DFT results

r2SCAN run on Σ43 (556)[1-10] symmetric tilt grain boundary in bcc W finished: radius of the largest sphere that contains no nucleus = 2.18 Å